Computed values

- SiH₂CH₃* on Si/Ti-terminated Ti₅Si₃(0001): rev-vdW-DF2 (remark: the program warned about an electronic state) shortest adsorbate-to-substrate Si–Ti bond distance 2.53 Å, shortest adsorbate-to-substrate H–Ti bond distance 2.08 Å, maximum C-H bond length within the adsorbate 1.12 Å, C–Si bond length in the adsorbate 1.89 Å, Si–H bond length in the adsorbate 1.57 Å